Calculations on AgIn3 in I4/mmm, no. 139 (+2% (001) biaxial strain) with MACE-MPA-0 (machine-learned potential) yield an energy relative to the unstrained cell of 2.112 meV/atom and a mean in-plane stress, positive in tension of 0.655 GPa.
Calculations on zinc-blende Si0.5Ge0.5 (-0.8% (001) biaxial strain) with optB88-vdW yield an energy relative to the unstrained cell of 1.282 meV/atom and a mean in-plane stress, positive in tension of -1.173 GPa.
With DFT-PBEsol, we obtain for ordered PbSe0.4Te0.6 in C2/m, no. 12 (-0.5% (001) biaxial strain) an energy relative to the unstrained cell of 0.513 meV/atom and a mean in-plane stress, positive in tension of -0.506 GPa.
Calculations on CdCl2 (cadmium chloride) in R-3m, no. 166 (biaxially strained by +3% in the (0001) plane, cell otherwise fixed) with PBE+D3(BJ) yield an energy relative to the unstrained cell of 9.989 meV/atom and a mean in-plane stress, positive in tension of 1.996 GPa.
Calculations on orthorhombic tridymite (silica) in C2221, no. 20 (under uniaxial strain of +1.6% in the [100] direction) with BKS (force field) yield an energy relative to the unstrained cell of 0.640 meV/atom and a uniaxial stress, positive in tension of 0.872 GPa.
Calculations on beta-magnesium pyrophosphate (biaxially strained by +1.6% in the (001) plane, cell otherwise fixed) with MACE-MPA-0 (machine-learned potential) yield an energy relative to the unstrained cell of 4.356 meV/atom and a mean in-plane stress, positive in tension of 3.825 GPa.
Calculations on InAlO3 in R3c (+1% biaxial strain in the (11-20) plane) with MACE-MPA-0+D3(BJ) (machine-learned potential) yield an energy relative to the unstrained cell of 1.893 meV/atom and a mean in-plane stress, positive in tension of 2.895 GPa.
Calculations on Ba2ZnWO6 (barium zinc tungstate) in Fm-3m, no. 225 (under uniaxial strain of +2.4% in the [110] direction) with PET-MAD-S 1.6+D3(BJ) (machine-learned potential) yield an energy relative to the unstrained cell of 3.905 meV/atom and a uniaxial stress, positive in tension of 3.859 GPa.
Calculations on WMoSTe3 in P3m1, no. 156 (under uniaxial strain of -2% in the [1-100] direction) with rVV10 yield an energy relative to the unstrained cell of 4.093 meV/atom and a uniaxial stress, positive in tension of -2.732 GPa.
With DFT-PBEsol, we obtain for RuCoNiSi6 in P3m1, no. 156 (+3% (0001) biaxial strain) (remark: doubtful) an energy relative to the unstrained cell of 19.27 meV/atom.
With PET-OMat-S (machine-learned potential), we obtain for TaWN2 in Pmm2, no. 25 (-1.5% (100) biaxial strain) an energy relative to the unstrained cell of 10.18 meV/atom and a mean in-plane stress, positive in tension of -10.27 GPa.
With PET-OMAD-S (machine-learned potential), we obtain for In4N3As in Amm2, no. 38 (biaxially strained by +2% in the (010) plane, cell otherwise fixed) an energy relative to the unstrained cell of 9.408 meV/atom and a mean in-plane stress, positive in tension of 3.944 GPa.
With DFT-PBE, we obtain for In2AlP2Sb in I-4m2, no. 119 (+0.75% (001) biaxial strain) an energy relative to the unstrained cell of 0.728 meV/atom and a mean in-plane stress, positive in tension of 0.590 GPa.
Calculations on Ga3PSb2 in Imm2, no. 44 (-3.6% (010) biaxial strain) with DFT-PBEsol yield an energy relative to the unstrained cell of 28.18 meV/atom and a mean in-plane stress, positive in tension of -4.833 GPa.
Calculations on WCrGe2Si2 in Amm2, no. 38 (+3% (001) biaxial strain) with r2SCAN+SOC yield an energy relative to the unstrained cell of 30.85 meV/atom and a mean in-plane stress, positive in tension of 11.48 GPa.
Calculations on CuSbPCl in P3m1, no. 156 (-1.5% (0001) biaxial strain) with PBE+D3(BJ) yield an energy relative to the unstrained cell of 3.301 meV/atom.
With GFN1-xTB (tight binding), we obtain for GaAlP2 in P-4m2 (-1% biaxial strain in the (001) plane) an energy relative to the unstrained cell of 1.455 meV/atom and a mean in-plane stress, positive in tension of -1.082 GPa.
Calculations on Cs4InNbBr12 in R-3m, no. 166 (under uniaxial strain of +1.6% in the [11-20] direction, other dimensions fixed) with PET-MAD-S 1.6 (machine-learned potential) yield an energy relative to the unstrained cell of 0.426 meV/atom and a uniaxial stress, positive in tension of 0.233 GPa.
Calculations on Co2NiAg in P3m1, no. 156 (under uniaxial strain of +1% in the [0001] direction) with EAM (force field) yield an energy relative to the unstrained cell of 0.734 meV/atom and a uniaxial stress, positive in tension of 1.831 GPa.
Calculations on SrCu2B2O6 in I4/mcm, no. 140 (+3% (100) biaxial strain) with PET-OMat-S+D3(BJ) (machine-learned potential) (remark: not the ground state) yield an energy relative to the unstrained cell of 10.24 meV/atom and a mean in-plane stress, positive in tension of 4.237 GPa.
With PET-MAD-S 1.6 (machine-learned potential), we obtain for In2Ga5As7 in P1, no. 1 (-1.2% (100) biaxial strain) an energy relative to the unstrained cell of 2.488 meV/atom and a mean in-plane stress, positive in tension of -1.444 GPa.
Calculations on NaMgVO4 in Cmcm, no. 63 (under uniaxial strain of +1% in the [001] direction) with PET-OMAD-S (machine-learned potential) yield an energy relative to the unstrained cell of 0.533 meV/atom and a uniaxial stress, positive in tension of 1.389 GPa.
With DFT-PBEsol, we obtain for NaAgClBr in R3m (-0.75% biaxial strain in the (0001) plane) an energy relative to the unstrained cell of 0.408 meV/atom and a mean in-plane stress, positive in tension of -0.326 GPa.
Calculations on Li6CoMnN4 in I222 (+1.5% biaxial strain in the (001) plane) with PET-OMat-S (machine-learned potential) yield an energy relative to the unstrained cell of 3.133 meV/atom and a mean in-plane stress, positive in tension of 3.619 GPa.
Calculations on BaCaTi2O6 in P4/mmm, no. 123 (under +6.75% shear between [110] and [001]) with rigid-ion Morse (force field) yield an energy relative to the unstrained cell of 20.61 meV/atom and a shear stress of 8.095 GPa.
Calculations on SiC in I-4m2 (+1% biaxial strain in the (001) plane) with PBE+D3(BJ)-ATM (remark: doubtful) yield an energy relative to the unstrained cell of 1.728 meV/atom.
With DFT-r2SCAN, we obtain for CdZrCSe in P3m1, no. 156 (under uniaxial strain of -2% in the [0001] direction) an energy relative to the unstrained cell of 1.871 meV/atom and a uniaxial stress, positive in tension of -1.345 GPa.
With DFT (LDA), we obtain for ordered Cd0.25Hg0.75Se in P-43m, no. 215 (biaxially strained by -1.5% in the (001) plane, cell otherwise fixed) an energy relative to the unstrained cell of 4.904 meV/atom and a mean in-plane stress, positive in tension of -1.928 GPa.
With PBE+D3(BJ), we obtain for TaMo3Se8 in P-6m2, no. 187 (-1.6% (0001) biaxial strain) an energy relative to the unstrained cell of 7.439 meV/atom and a mean in-plane stress, positive in tension of -3.643 GPa.
Calculations on TiSi2O6 in C222, no. 21 (under +3% shear between [001] and [100]) with DFT (LDA) yield an energy relative to the unstrained cell of -0.277 meV/atom and a shear stress of 0.033 GPa.
Calculations on a 2D sheet of Bi5SbTe9 (under an in-plane biaxial strain of +0.5%) with MACE-MPA-0 (machine-learned potential) yield an energy relative to the unstrained cell of 0.346 meV/atom and a mean in-plane stress, positive in tension of 0.324 N/m.
With MACE-MPA-0 (machine-learned potential), we obtain for TiNiSi2 in P4/mmm, no. 123 (under uniaxial strain of +3% in the [001] direction, other dimensions fixed) an energy relative to the unstrained cell of 9.155 meV/atom and a uniaxial stress, positive in tension of 7.713 GPa.